Computed values

DFT (r2SCAN) gives a (11-20) slab of SrZn7O8 in P3m1, no. 156 an ionization energy of 5.27 eV.
DFT (r2SCAN) gives a (11-20) slab of ZnAlAsS in R3m, no. 160 an ionization energy of 5.74 eV.